Calculations on an O atom (in C5O5W; bonded to C, and to 3 Ta of the surface; one of 3 alike) of reacted W(CO)6 (split into C5O5W (on Ta) and CO (on Ta)) on pristine Ta(110) (areal coverage of 0.81 per square nanometer) with PBEsol ΔSCF on r2SCAN+rVV10 geometries (remark: its lab check passed, but had no case like this; other products may be lower) yield an O 1s binding energy (referenced to the Fermi level, calibrated to one measured line) of 532.25 eV. With PBE0-D3(BJ) on r2SCAN+rVV10 geometries, we obtain for one N2 molecule in TiSi2O6 with an amorphous structure (lowest-energy solute site in one amorphous cell, centred 3.07 Å from the nearest atom of the solute-free host, minimum solute–host separation r(N–O) = 2.94 Å) (remark: not checked against measurements; a learned potential made the glass) a binding energy of the dissolved species in the host (free gas as zero, negative if bound) of -0.30 eV. Calculations on zirconium at the coincidence-lattice interface of molybdenum (110) with the tantalum-terminated (0001) face of WC-type TaN (areal solute density 1/1.05 nm⁻², commensurate 15:14 surface cells, θ = 0.4°, ε(TaN) = 1.4%, -0.7%) with r2SCAN (remark: this method missed its lab check; an idealized interface, with no sites tried inside the TaN; the host has moments that may be an artifact) yield a Rice-Wang change in work of separation per solute atom, solute on the Mo fracture surface (negative if embrittling) of -1.13 eV and a change in work of separation per unit area (solute on the Mo fracture surface) of -0.17 J/m2. With r2SCAN, we obtain for diamond (Fd-3m) with In_C defects at a concentration of 2.8×10²¹ cm⁻³ (site fraction 1.56%) (periodic dopants in the neutral charge state, lattice vectors of the r2SCAN-relaxed undoped host, spin-orbit effects omitted) (remark: not checked against measurements) a doping-induced shift of the lowest level of the split conduction band edge (minority spin) of 0.022 eV, a spectral wt. (lowest CB-edge sublevel, minority spin) of 48 %, an energy of the second-lowest minority-spin CBM-derived level relative to the undoped CBM of 0.106 eV and a minority-spin spectral weight of the second-lowest level of the split conduction band edge of 40 %. With PBE0-D3(BJ) on r2SCAN+rVV10 geometries, we obtain for the reaction Si-N + H2S → Si-SH + H-N of one molecule with one Si-N bond in amorphous Si40O40N18C10H14 cell representing SiOCN with 11 at.% H (at one 1.74 Å bond picked for a low transition state, with the attacked Si bonded to 1 O, 1 N and 2 C, and the leaving N to 1 H and 2 Si at angles of 113° and 121° to the bond) (remark: barely checked against measurements; the glass is a bond-switching model; probably about 0.2 eV too low, to judge by coupled cluster on molecules; the attacked bond doesn't fully break) an energy of the transition state with respect to the separated reactants (free molecule and glass) of 0.29 eV and an energy barrier relative to the most stable pre-reaction complex at the bond of 0.75 eV. Calculations on dicobalt hexacarbonyl tert-butylacetylene adsorbed on bare RuAl(110) (non-dissociative adsorption, θ = 1.00 nm⁻²) with rev-vdW-DF2 (remark: the same calculation in r2SCAN+rVV10 missed its lab check; partly dissociated, with a bond stretched by over 18%; at best metastable, as a reacted form is lower in r2SCAN+rVV10) yield an adsorption energy, negative when adsorption is favourable of -5.75 eV. Calculations on an O atom (bonded to 1 Ga and 2 Zn; 2.67 Å from the defect) at an O vacancy (charge +2; the missing O was bonded to 4 Zn; nearest metals Zn at 2.3 Å, Zn at 2.4 Å, Zn at 2.4 Å, Zn at 3.3 Å and Zn at 3.4 Å) in glassy InGaZnO4 with LAK on r2SCAN geometries (remark: such values missed their lab check; a learned potential made the glass) yield a ¹⁷O quadrupolar coupling constant C_Q of 5.09 MHz. With r2SCAN, we obtain for Ge substituting for Ga at an a-type threading edge dislocation (TED) in gallium(III) nitride (GaN) (P63mc, #186) (Burgers vector 1/3⟨11-20⟩, line along [0001], glide plane (1-100), core structure: 8 ring, one defect per 10.4 Å of line) (remark: not checked against measurements) a (+1/-1) transition level above the bulk valence band maximum for the defect at the dislocation core of 1.44 eV.